Calculated properties

| Crystal | Space group | Case | Method | Remark | Result |
|---|---|---|---|---|---|
| hafnium oxide (HfO2) | Pca2_1 | complex formed by a Ta atom occupying a Hf lattice site and a Si atom occupying a Hf lattice site | hybrid DFT (HSE06) | some electrons of Si_Hf–Ta_Hf(-7) may be the host's own; Si_Hf–Ta_Hf(-7) may not be converged; some electrons of Ta_Hf(-5) may be the host's own; Ta_Hf(-5) may not be converged | complex binding energy (Fermi energy at the conduction band edge, isolated defects minus complex) -0.83 eV |
| h-boron nitride | P6_3/mmc | complex formed by a C atom occupying a N lattice site and a B-on-N antisite | DFT (r2SCAN) | B_N–C_N(-3) may not be converged | complex binding energy (B_N′′ + C_N′ → (B_N-C_N)′′′, isolated defects minus complex) -1.79 eV |